We ran DD-PBE0 + transition-state theory with r2SCAN prefactors on interstitial H in loosely packed, low-density amorphous InGaZnO₄ (5.24 g/cm³) (168-atom sample no. 4) (remark: a learned potential made the glass; the activation energy is too high, to judge by measurements; the highest saddle's energy is only estimated) and found that its activation energy for defect diffusion (charge +1, 100–400 °C) is 1.21 eV and its log10 D0 (cm²/s), q = +1, 100–400 °C is -2.7.